DFT results

amorphous InGaZnO₄ quenched at 270 K/ps, O atom (bonded to 1 In and 3 Zn; 2.84 Å from the defect) at an O vacancy holding one H (charge +1; as H on metal; the missing O was bonded to 1 In, 1 Ga and 2 Zn; nearest metals Zn at 1.6 Å, In at 2.2 Å, Zn at 2.6 Å, Ga at 3.1 Å and In at 3.4 Å) / LAK on r2SCAN geometries (remark: such values missed their lab check; a learned potential made the glass; includes a lasting rearrangement of the glass) / ¹⁷O QCC (C_Q): 2.26 MHz